Computed values

compound; symmetry; system; functional; remark; result
bare amorphous InGaZnO4; -; "O atom (bonded to C and Si; O-C 1.42 Å, O-Si 1.64 Å) of intact adsorbed Si(OEt)4, coverage 0.86 per nm²"; PBEsol ΔSCF on r²SCAN+rVV10 geometries; "not checked against measurements; one small patch, and a learned potential made the glass; at best metastable, as a reacted form is lower"; O 1s binding energy minus that of O attached to C and Si in gas-phase Si(OC2H5)4 -0.03 eV
gas-phase dissociation Mg(EtCp)2⁻ → Mg(EtCp)⁻ + EtCp; -; -; ωB97M-V//ωB97X-D3(BJ); "not checked against measurements; the ion is at best metastable"; dissociation energy at 0 K 1.98 eV
Ti(CH₃)(NH)Cl₃ on the mixed nitrogen/titanium-terminated TiN (100) surface; -; -; rev-vdW-DF2; -; intramolecular Ti–N bond length of the adsorbed species 1.85 Å
interstitial Mg atom in densified a-SiO₂; -; most stable site in each amorphous cell, cell-averaged; DD-PBE0 on r²SCAN geometries; "not checked against measurements; the glass is a bond-switching model"; (2+/0) level relative to the valence band maximum 6.15 eV
MoCl₄* → MoCl₃* + Cl* on Mo(110) precovered with 10.7 O/nm²; -; A = 1.12 nm²; optB88-vdW//rev-vdW-DF2; "the same calculation in rev-vdW-DF2 missed its lab check on clean surfaces' barriers; the layer has a lower arrangement that the search missed"; "apparent activation barrier, referenced to the gas-phase reactant -2.66 eV; transition-state destabilization relative to the clean surface, both energies referenced to the gas (positive = less stable) 2.81 eV"
reaction Al(acac)(CH3)* → Al(acac)* + CH3* on Al-terminated θ-CuAl2(001); -; acac: acetylacetonate; harmonic transition-state theory on r²SCAN+rVV10//rev-vdW-DF2; the same calculation in rev-vdW-DF2 missed its lab check on barriers; "log10 of the forward rate constant in s⁻¹ at 200 °C -1.6; log10 of the forward rate constant in s⁻¹ at 300 °C 1.1; log10 of the forward rate constant in s⁻¹ at 400 °C 3.0"
MoSi₂(101̄1) surface reaction SiClN(CH₃)₂* → SiN(CH₃)₂* + Cl* (hexagonal crystal structure, Si-terminated slab); -; -; rev-vdW-DF2; -; "breaking Si-Cl bond distance at the TS 2.43 Å; magnitude of the TS imaginary frequency with the slab atoms held fixed 83 1/cm; net Bader charge of the adsorbate at the transition state -0.33 e; ΔZPE‡ (forward) -0.05 eV"
anatase cell of 8 TiO₂ units with 1 Ga and 1 Ta occupying Ti positions; -; most stable of the configurations tested, unstressed; LDA; "the same calculation in r2SCAN+rVV10 missed its lab check; these methods wrongly put other TiO2 phases below rutile"; total energy with respect to the rutile phase -20.7 meV per formula unit
amorphous oxide with a metal composition of In:Ga:Zn = 1:1:2; -; "In atom (neighbours O at 2.06, 2.10, 2.12, 2.27, 2.32 and 2.58 Å; nearest metal Zn at 2.97 Å; 3.65 Å from the defect) at interstitial H (charge 0; as H on metal; nearest metals Zn at 1.8 Å, Zn at 1.8 Å, Ga at 2.5 Å, Zn at 2.9 Å and Zn at 3.0 Å)"; r2SCAN; "a learned potential made the glass; the structure isn't a minimum in HSE06; this form is never the stable one in HSE06"; "integrated s spin density within the atom's PAW sphere -0.001 electrons; n_p↑ − n_p↓ within the atomic PAW sphere -0.001 electrons; n_d↑ − n_d↓ in the atom's PAW sphere 0.000 electrons"
an antiparallel bilayer of BN in Ab Cb stacking; -; sites lettered from the bottom, anions in capitals; r²SCAN+rVV10; not checked against measurements; theoretical energy gap 4.82 eV
amorphous oxide with a metal composition of In:Ga:Zn = 4:2:3; -; "In atom (bonded to 6 O; 2.70 Å from the defect) at interstitial H (charge +1; as a hydroxyl; nearest metals Zn at 2.2 Å, Zn at 2.6 Å, In at 2.6 Å, In at 2.7 Å and In at 2.8 Å)"; r2SCAN; "such values missed their lab check, which had only other elements; a learned potential made the glass"; "C_Q(¹¹⁵In) -137 MHz; η_Q 0.80"
gas-phase dissociative electron attachment e⁻ + GaH(NMe2)2 → GaH(NMe2) + NMe2⁻; -; -; ωB97M-V//ωB97X-D3(BJ); not checked against measurements; minimum energy thermochemically required for the reaction at 0 K 2.72 eV
Rh(111): RhO(acac)* -> RhO* + acac*; -; acac: acetylacetonate; rev-vdW-DF2; "this method missed its lab check; DFT didn't follow the whole path"; E_TS − E_IS, with the adsorbed reactant as initial state 1.36 eV
gaseous SiEt3Cl⁺; -; doublet, cation of: chlorotriethylsilane; ωB97X-D3(BJ); -; zero-point vibrational energy (ZPVE) 5.387 eV
isolated system of one neutral rubidium atom and one neutral tin atom; -; lowest-energy electronic solution found, classical scattering integral over the repulsive part of the pair potential, energy as E_CM; scalar-relativistic MP2; not checked against measurements; "momentum-transfer cross section at 100 eV 5.36 Å²; momentum-transfer cross section at 300 eV 3.27 Å²; momentum-transfer cross section at 1000 eV 1.82 Å²; momentum-transfer cross section at 3000 eV 0.951 Å²"
α-cristobalite SiO₂(101) with a single-silanol density of 4.9 × 10^14 cm⁻²; -; "etch step (*CH2)(*O)2SiF + HF(g) + H2O(g) → (*O)2SiF2 + *CH3 + H2O(g) (HF breaking the Si-C back bond, with H2O as the proton's relay; CH2 in place of one of the site's O neighbours), cell area 1.63 nm²"; rev-vdW-DF2//r²SCAN+rVV10; r2SCAN+rVV10 missed its lab check on barriers; "ΔE‡ relative to the adsorbed state 2.24 eV; relative energy of the transition state, with the separated reactants as zero 1.00 eV; reverse activation barrier relative to the adsorbed products 1.81 eV"
RuAl; Pm3̄m; sulfur trapped by the ruthenium vacancy, S with 7 Ru and 4 Al neighbors, one Al leaving its site to form the antisite Al_Ru, incl. vacancy formation, μ_S from S₂(g), μ_Ru from pure Ru; r²SCAN+rVV10 on rescaled r²SCAN geometries; not checked against measurements; "solution energy without ZPE correction 0.46 eV; impurity solution energy after r2SCAN zero-point correction 0.49 eV"
gaseous TaCl4(OAc); -; -; PBE0-D3(BJ); -; "dipole moment 3.40 D; HOMO eigenvalue -8.89 eV; theoretical ΔE_HOMO-LUMO 5.48 eV; zero-point vibrational correction 149.7 kJ/mol; S°(298 K) 475 J/(mol K); harmonic wavenumber of the strongest infrared band 1558 1/cm"
gas-phase reaction PMe2(tBu) → PMe2 + tBu; -; -; ωB97M-V//PBE0-D3(BJ); -; "enthalpy of bond dissociation at 298 K 279.2 kJ/mol; reaction free energy at 298 K and 1 bar 218 kJ/mol; reaction free energy at 500 K and 1 bar 177 kJ/mol; reaction free energy at 700 K and 1 bar 137 kJ/mol"
clean Co(0001); -; ordered monolayer of the phosphonic acid C8H19O3P (R-PO(OH)2 → RPO3H* + ½ H2, R = octyl), areal density 3.17 nm⁻², 1-molecule supercell; BEEF-vdW on rev-vdW-DF2 geometries; "this kind of calculation missed its lab check; such changes were mostly too negative"; change in work function after coating (Δφ) -0.93 eV
gaseous 2,2,6,6-tetramethyl-3,5-heptanedione (enol) (Hthd); -; "C atom (bonded to 3 H and C; C-C 1.54 Å; the higher in binding energy of 2 such; one of 2 alike), single molecule in vacuum"; PBEsol ΔSCF on r²SCAN+rVV10 geometries; -; "C 1s ionization potential (IP, relative to vacuum, aligned to one experimental line) 290.45 eV; C 1s binding energy shift relative to C bonded to 4 H in gas-phase CH₄ -0.39 eV"
gaseous Ge(O)H2; -; name: dihydridooxogermanium; PBE0-D3(BJ)//ωB97X-D3(BJ); "not checked against measurements; the ion is at best metastable"; adiabatic IE 9.68 eV
elementary step HCl* → Cl* + H* on the Si-terminated (111) surface of C54-TiSi₂; -; -; optB88-vdW//rev-vdW-DF2; the same calculation in rev-vdW-DF2 missed its lab check; "E_TS − E_IS, with the adsorbed reactant as initial state 0.11 eV; apparent activation barrier, referenced to the gas-phase reactant -0.14 eV"
Mo₃Si; Pm3̄n; oxygen trapped by the silicon vacancy, O coordinated to 4 Mo, one Mo atom shifted from its own site onto the Si sublattice, vacancy formation energy included, O referenced to O₂ gas and removed Si to elemental Si; r²SCAN+rVV10 on rescaled r²SCAN geometries; not checked against measurements; "solution energy without ZPE correction 2.12 eV; impurity solution energy after r2SCAN zero-point correction 2.16 eV"